First-principles data

Compound & Case & Functional & Minimum Zn–Cu separation [Å] & Zinc solute charge by Bader partitioning [e] & Extra boundary-normal displacement of the grains compared with the clean boundary (positive = expansion) [Å] \\
\hline
Zn-containing symmetric tilt CSL boundary Σ13 (510)[001] in fcc-Cu & substituting for Cu, 3.07 solute atoms per nm² & r2SCAN & 2.58 & 0.33 & 0.04 \\